{"compound": "P4/mbm V3B2(100) on P21/c LaTaO4(001)", "method": "r2SCAN+rVV10", "remark": "this method failed a lab check: work of separation", "work of separation [J/m²]": 2.72}
{"compound": "I4_1/amd ThSiO4(100) with a R-3m KPrS2(0001) overlayer", "method": "r2SCAN+rVV10", "work of separation [J/m²]": 0.256, "shortest distance across [Å]": 2.69, "interface dipole [eV]": -0.738}